Calculated properties

r2SCAN gives an interstitial Bi in p-OSG (SiCOH), CH3/Si = 2/3 (charge 0, mean over cells) (remark: the glass is a bond-switching model) a Bader charge of Bi at the migration saddle point of 0.07 e, a net spin moment at the transition state of migration of 3 μB, a closest-atom distance from Bi in the transition-state configuration for migration of 3.10 Å and an elastic strain energy of the glass network at the migration transition state of 0.08 eV. r2SCAN predicts that Bi interstitial in a-TiSi (relaxed from the largest voids, mean over sites) (remark: a learned potential made the glass) has a QB(Bi) at the TS of the lowest-Ea hop of -0.60 e, a Bader volume of Bi at the transition state of the easiest hop of 25.7 Å³, a local magnetic moment of Bi at the transition state of the lowest-barrier jump of 0 μB and a first-neighbor distance of Bi at the saddle of the hop with the lowest activation energy of 2.66 Å.